DFT results

With PBE0-D3(BJ)/SMD//B3LYP-D4, we obtain for Si-Si bond breaking in SiH2-Si by HF2⁻/NH4⁺ in water, edge site, ten-atom Si cage with H termination, (100)-face cluster model (with 3 extra water molecules treated explicitly, 1 mol L⁻¹ preassembled etchant, via an associative pathway) (remark: this method missed its lab check; the change with temperature is unreliable; rough, as its top isn't a saddle; B3LYP-D4 and ωB97M-V disagree, so the saddle may be misplaced) a base-10 logarithm of the per-bond Eyring rate in s⁻¹ at 80 °C and a pre-associated etchant concentration of 1 mol L⁻¹ of -5.3.